Within r2SCAN+rVV10, the (1 0 0) face of ScZr2Ni2 (space group P4/mbm, no. 127) (3.6 Å thick) is found to have a surface energy of 2.1 J/m².
Within PET-MAD-S 1.6 (machine-learned potential), the (1 1 0) face of Ba6Mg2In (space group Fmmm, no. 69) (11.2 Å thick) is found to have a surface energy of 0.4 J/m².
The (1 1 0) face of Ta2Ru3IrAl2 (space group P4mm, no. 99) (10.8 Å thick) was studied in BLYP (remark: doubtful: it includes the strain energy of another functional's geometry), where its surface energy equals 1.4 J/m².
The (1 0 0) face of tin selenide (space group I4/m, no. 87) (11.4 Å thick) was studied in mBEEF (remark: doubtful: it includes the strain energy of another functional's geometry), where its surface energy equals 0.0 J/m².
The (0 0 1) face of NbRu6Al5 (space group Immm, no. 71) (6.4 Å thick) was studied in DFT (r2SCAN), where its surface energy equals 2.4 J/m².
The (0 1 0) face of CdZn2Te3 (space group Imm2, no. 44) (19.7 Å thick) was studied in DFT (LDA) (remark: doubtful: it includes the strain energy of another functional's geometry), where its surface energy equals 0.4 J/m².
The (010) surface of Ga2AlB2As5 (space group Cm) (7.4 Å film) was studied in r2SCAN+SOC (remark: doubtful: it includes the strain energy of another functional's geometry), where its surface energy equals 0.7 J/m².
Within DFT (r2SCAN), the (11-20) face of ZrNbW2N4 (space group P-6m2, no. 187) (4.4 Å thick) is found to have a surface energy of 2.1 J/m².
Within DFT (r2SCAN), the (0001) face of HfTa2Nb2 (space group R-3m, no. 166) (9.5 Å thick) is found to have a surface energy of 2.7 J/m².
Within r2SCAN+SOC, the (100) surface of La3IrPt (space group C2/m) (14.2 Å film) (remark: doubtful: it includes the strain energy of another functional's geometry) is found to have a surface energy of 0.8 J/m².
Within hybrid DFT (HSE06), the (11-20) face of CsGaBiH (space group P3m1, no. 156) (11.3 Å thick) (remark: doubtful: it includes the strain energy of another functional's geometry) is found to have a surface energy of 0.3 J/m².
Within DFT (r2SCAN), the (111) surface of AuCu3-type UPb3 (space group Pm-3m) (10.9 Å film) (remark: not the ground state; doubtful: the cells may be in different spin or electronic states, so their differences needn't come from the stated change) is found to have a surface energy of 0.2 J/m².